[LDA] Zr7TiN8 (space group P4/mmm), neutral N vacancy (site 3 of 4), 32-atom cell, from the pure elements (remark: doubtful: it includes the strain energy of another functional's geometry): defect formation enthalpy ΔHf = 3.85 eV